Computed values

monoclinic TlCuRhCl6 (C2, no. 5) by r²SCAN+rVV10 -> electron DOS effective mass 4.3 m_0, effective DOS Nc (T = 300 K) 2.2e+20 cm^-3, ΔE to next CB (same spin) 1.31 eV, separation between Ec↑ and Ec↓ 1.25 eV, hole effective mass 3.7 m_0, hole density-of-states effective mass 2.5 m_0
monoclinic Ag3MnO4 (C2/c, no. 15) by r²SCAN+U -> electron DOS effective mass 1.8 m_0, effective DOS Nc (T = 300 K) 6.1e+19 cm^-3, ΔE to next CB (same spin) 0.00 eV, separation between Ec↑ and Ec↓ 0.48 eV, hole effective mass 1.5 m_0, hole density-of-states effective mass 2.2 m_0
SrMg2Ti2O7 (Imm2) by r2SCAN -> electron DOS effective mass 3.9 m_0, effective DOS Nc (T = 300 K) 1.9e+20 cm^-3, CB1–CB2 separation 0.21 eV, hole effective mass 1.7 m_0, hole density-of-states effective mass 3.7 m_0, VB effective density of states at room temperature 1.8e+20 cm^-3
orthorhombic CuInUSe3 (Cmcm, no. 63) by r²SCAN+rVV10 -> electron DOS effective mass 2.5 m_0, effective DOS Nc (T = 300 K) 1e+20 cm^-3, ΔE to next CB (same spin) 0.21 eV, hole effective mass 0.58 m_0, hole density-of-states effective mass 0.57 m_0, VB effective density of states at room temperature 1.1e+19 cm^-3